Crystal & Space group & Functional & Result \\
\hline
CN₃Zr₄ & R3̄m & SCAN+rVV10 & density of states within about 0.2 eV of the Fermi energy 0.294 states/eV per atom \\
InPtZnZr & F4̄3m & DFT-PBEsol & density of states within about 0.2 eV of the Fermi energy 0.411 states/eV per atom; Fermi velocity averaged over the Fermi surface 5.585 10⁵ m/s; arithmetic mean of the Voigt and Reuss shear moduli 37.13 GPa; Young's modulus E in the Hill approximation 102.6 GPa; elastic modulus C11 163.7 GPa; elastic modulus C12 134.3 GPa \\